DFT results

r2SCAN meta-GGA gives Ir₃Se₈ (R3̄, #148) a heat of formation of -0.35 eV/atom.

r2SCAN meta-GGA gives Y₃In₅ (Cmcm, #63) a heat of formation of -0.62 eV/atom.

r2SCAN meta-GGA predicts that NbSiS₄ (C2/m, #12) has a heat of formation of -0.89 eV/atom.

r²SCAN+rVV10 predicts that SrPbS₂ (I4₁/amd, #141) has a heat of formation of -1.58 eV/atom.

r²SCAN+D4 gives Li2BiSeBr3 (P3m1) a heat of formation of -1.24 eV/atom.

r²SCAN+rVV10 gives AgAlI₄ (I4₁/a, #88) a heat of formation of -0.61 eV/atom.

r²SCAN+rVV10 gives Cd₂ZnTe₃ (C2, #5) a heat of formation of -0.52 eV/atom.

DFT (PBE) gives CaRh₆Be₃B (P6̄m2, #187) a heat of formation of -0.37 eV/atom.

r²SCAN+rVV10 predicts that Zr₂P₃Se (P4mm, #99) has a heat of formation of -1.20 eV/atom.

r²SCAN+D4 gives BiCl₃ (bismuth chloride) (P3̄, #147) a heat of formation of -1.20 eV/atom. Measurements on BiCl3 (phase not stated) find a formation enthalpy of -379.1 kJ/mol (298 K).

r2SCAN meta-GGA predicts that Pt₇Ag (Fm3̄m, #225) has a heat of formation of -0.01 eV/atom.

r2SCAN meta-GGA gives RbNaNb₂O₆ (Pm, #6) a heat of formation of -2.71 eV/atom.